According to rev-vdW-DF2, decomposition of adsorbed Ru(PF2)2(PF3) to adsorbed Ru(PF2)(PF3) and adsorbed PF2 on the Ru(0001) surface (remark: this method missed its lab check; a ligand is bound by another atom than usual) has an activation barrier from the adsorbed reactant of 0.84 eV.
According to RPBE//rev-vdW-DF2, the reaction Mo(Cp)* → Mo* + (Cp)* on Mo(110) has an activation barrier from the adsorbed reactant of 0.11 eV.